## Zr3Mn3Co3SiGe2 (Imm2)
r2SCAN+rVV10 results
remark: doubtful: it includes the strain energy of another functional's geometry
ΔE$_{mix}$ vs. F$\bar{4}$3m ZrMnCoGe and F$\bar{4}$3m ZrMnCoSi: -0.345 meV atom⁻¹